ZrSnGeSi3N8 in R3m, neutral N vacancy (next to 1 Ge, 2 Si and 1 Zr), 28-atom cell | PBEsol | total magnetization of the cell 0.998 μB | highest spin moment of any atom 0.216 μB